DFT results

* Cd3Mn2Te5 (space group R-3m): DFT-PBEsol (remark: not the ground state) formation energy per atom -0.13 eV per atom